Simulation summary

With rev-vdW-DF2//r2SCAN+rVV10, we obtain for the removal of one surface atom as SiCl4(g) on 4H-SiC(11-20), clean before adsorbing 18.6 Cl nm⁻² (1.07 nm² cell) (remark: not checked against measurements; a rebuilt layer, which a real surface needn't reach; an upper bound) an energy of removal at the most favourable site found, using surface ligands where any are needed of -0.66 eV.
Calculations on the removal of one surface atom as Ru(g) on initially bare Ru(10-10), after adsorbing 4.4 Br per nm² (0.92 nm² cell) with r2SCAN+rVV10 (remark: not checked against measurements; an upper bound; its electronic state is in doubt; r2SCAN+rVV10's magnetism here may be an artefact) yield an energy of removal at the most favourable site found, using surface ligands where any are needed of 7.95 eV.
Calculations on the removal of one surface atom as SiCl4(g) on α-quartz SiO2(10-10) with 7.6 vicinal silanols per nm², after replacing 7.6 OH per nm² by Cl (1.31 nm² cell) with rev-vdW-DF2//r2SCAN+rVV10 (remark: not checked against measurements; an upper bound) yield an energy of removal at the most favourable site found, using surface ligands where any are needed of 3.72 eV.
Calculations on the removal of one surface atom as CuCl(g) on clean (111) surface of Cu<sub>2</sub>O following HCl adsorption to a coverage of 4.8 molecules/nm² (1.24 nm² cell) with rev-vdW-DF2//r2SCAN+rVV10 (remark: not checked against measurements; a rebuilt layer, which a real surface needn't reach; an upper bound) yield an energy of removal at the most favourable site found, using surface ligands where any are needed of 2.73 eV.